First-principles data

DFT-HSE06 gives Sr2Hf3O8 (strontium hafnium oxide) [C2/m] a calculated least direct gap of 6.15 eV and a calculated band gap with spin-orbit coupling of 5.95 eV.
DFT-r2SCAN predicts that GdCo3B2 [P6/mmm] has a formation energy of -0.37 eV/atom.